DFT results

We ran r2SCAN on ScRh₂Sb (space group I4/mmm) and found that its elongation at peak tensile stress is 36 %.